## TeP2O6F2 [P-3, #147], ultrathin sheet, 1 layer
PBEsol+D3(BJ) results
EA: 3.25 eV

## RbTlS5 [Cm, #8], neutral Tl vacancy defect, 28-atom cell, from the pure elements
HSE06 results
E_form: 1.49 eV

## SrIr2Si2 [I4/mmm, #139], (100)-oriented surface, 4.1 Å film
BLYP results
remark: doubtful: it includes the strain energy of another functional's geometry
surface energy σ: 1.24 J/m^2

## Bi4STeSe4 [Cm, #8]
rev-vdW-DF2 results
ΔHf: -0.37 eV per atom

## K3Na3Bi2 [P3m1, #156], (11-20)-oriented surface, 11.3 Å film
r2SCAN+SOC results
remark: doubtful: it includes the strain energy of another functional's geometry
surface energy σ: 0.29 J/m^2

## Y2IrNiAl [Imm2, #44]
LDA results
density of states within about 0.4 eV of the Fermi energy: 0.760 states/eV per atom

## BiGaO3 [Pmc21, #26]
mTASK results
calculated maximum bandgap in the neighbourhood of the Fermi energy: 4.055 eV
calculated HOMO-LUMO energy gap ΔEHL: 4.055 eV

## MgNiZn11 [P-1, #2]
r²SCAN results
remark: doubtful: the cells may differ in a second way, such as a distortion that only some of them made, so their differences needn't come from the stated change
unit-cell parameter a: 5.055 Å
unit-cell parameter b: 6.526 Å
unit-cell edge length c: 6.576 Å

## Mn2NiO8, Tc substituting for Mn in a sheet, 1 in 6
GAM results
remark: doubtful
ionisation energy: 7.93 eV

## Nb2C [P-3m1, #164]
r²SCAN results
average volume per atom: 14.1 Å³ per atom

## Ti2Zr2Se7Te [Pm, #6]
r2SCAN-L results
remark: doubtful: it includes the strain energy of another functional's geometry
ΔHf: -1.30 eV per atom

## Ti2ZrNi4Si4 [Immm]
r²SCAN results
ρ_calc: 6.119 g/cm³
avg. NN distance rNN: 2.393 Å
unit-cell parameter a: 3.718 Å
unit-cell parameter b: 6.372 Å
unit-cell edge length c: 12.24 Å
Ti–neighbour distance averaged over the 12 closest atoms: 2.712 Å